Calculated properties

Calculations on Cmc2$_{1}$ disilicon dinitride oxide (110)/Pnma magnesium orthosilicate (010) with r²SCAN+rVV10 yield an ideal work of separation (W$_{sep}$) of 2.85 J/m2, a minimum interfacial distance of 1.64 Å and an interface dipole potential of 1.47 eV. Calculations on Pm-3n tungsten(100)/F-43m aluminum phosphide (110) with r²SCAN+rVV10 (remark: this method failed a lab check: work of separation) yield an ideal work of separation (W$_{sep}$) of 3.01 J/m2. With r²SCAN+rVV10 with HSE06 band edges, we obtain for the Pm-3m cesium auride (110)/I-42d silver aluminum sulfide (101) interface a valence band offset E$_{v}$(CsAu) − E$_{v}$(AgAlS$_{2}$) of 0.33 eV and a conduction band offset E$_{c}$(CsAu) − E$_{c}$(AgAlS$_{2}$) of -1.79 eV. With r²SCAN+rVV10, we obtain for the interface between thallium(0001) and molybdenum mononitride (10−10) a separation work of 1.11 J/m2, a W$_{adh}$ (upper limit 2 × metal surface energy) of 0.94 J/m2, an equilibrium wetting angle θ$_{eq}$ of 0 degrees and an interlayer distance at the interface of 2.33 Å. Calculations on a palladium monosilicide/germanium(111) stack with r²SCAN with HSE06 band edges yield an n-type barrier height of 0.67 eV and a p-type barrier height of -0.02 eV. Calculations on P4$_{2}$/mnm V$_{8}$N(100)/Pnma LaAsTe(001) with r²SCAN+rVV10 with HSE06 band edges (remark: this method failed a lab check: a barrier's change between two metals on one substrate) yield an n-type barrier height of -0.21 eV and a p-type barrier height of 0.66 eV. With HSE, we obtain for As in place of Si at the interface of SiO2 on Si(110), graded model (1.59×10¹⁴ per cm²) (remark: another sort of site lies lower; a nearly equal site gives another shift; includes band bending; an idealized interface; this method failed its lab check) a ΔV$_{dopant}$ (electron energy, SiO$_{2}$ − Si) of -0.51 eV. Calculations on the Hg$_{0.5625}$Mg$_{0.4375}$S$_{0.75}$Te$_{0.25}$/Zn$_{0.6875}$Mg$_{0.3125}$Se$_{0.625}$Te$_{0.375}$ heterojunction (substrate: InP(001)) with HSE06 + SOC yield a conduction band offset E$_{c}$(Zn$_{0.6875}$Mg$_{0.3125}$Se$_{0.625}$Te$_{0.375}$) − E$_{c}$(Hg$_{0.5625}$Mg$_{0.4375}$S$_{0.75}$Te$_{0.25}$) of 1.061 eV, a valence band offset E$_{v}$(Hg$_{0.5625}$Mg$_{0.4375}$S$_{0.75}$Te$_{0.25}$) − E$_{v}$(Zn$_{0.6875}$Mg$_{0.3125}$Se$_{0.625}$Te$_{0.375}$) of -0.140 eV, a calculated energy gap of Hg$_{0.5625}$Mg$_{0.4375}$S$_{0.75}$Te$_{0.25}$ of 1.201 eV and a calculated energy gap of Zn$_{0.6875}$Mg$_{0.3125}$Se$_{0.625}$Te$_{0.375}$ of 2.122 eV.